First-principles data

Calculations on a two-dimensional (2D) nanosheet of Nb2Pt2SeS3Te4 with PBEsol yield a formation enthalpy of -0.46 eV/atom.

Calculations on Ag4Sn (#87) with LDA (remark: doubtful: it includes the strain energy of another functional's geometry) yield a formation enthalpy of 0.02 eV/atom.

With PBEsol, we obtain for Ti2WC2 (#160) a formation enthalpy of -0.69 eV/atom.

Calculations on a sheet of BiSb3Se4Te2 (Cm) (1 layer) with PET-MAD-S 1.6+D3(BJ) (machine-learned potential) yield a formation enthalpy of -0.18 eV/atom.

Calculations on TaNb3Co2Si4 (#5) with PET-OMat-S (machine-learned potential) yield a formation enthalpy of -0.69 eV/atom.

Calculations on ZnCN2 (I-42d) with PET-OMat-S (machine-learned potential) yield a formation enthalpy of -0.15 eV/atom.

Calculations on a sheet of TaPdTe2 (P21/c) (1 layer) with HSE06+D3(BJ) (remark: doubtful: it includes the strain energy of another functional's geometry) yield a formation enthalpy of -0.26 eV/atom.

With PBEsol, we obtain for Pt3Ni2Al (#65) a formation enthalpy of -0.45 eV/atom.

With PET-OMat-S (machine-learned potential), we obtain for Zr6FeGa2 (#189) a formation enthalpy of -0.38 eV/atom.

With MACE-MPA-0 (machine-learned potential), we obtain for MnFe5Ni4 (#123) a formation enthalpy of -0.01 eV/atom.

Calculations on Ge2SnF8 (C2/m) with vdW-DF3-opt2 (remark: doubtful: it includes the strain energy of another functional's geometry) yield a formation enthalpy of -2.31 eV/atom.

With HSE06, we obtain for HgSbP (#156) (remark: doubtful: it includes the strain energy of another functional's geometry) a formation enthalpy of 0.17 eV/atom.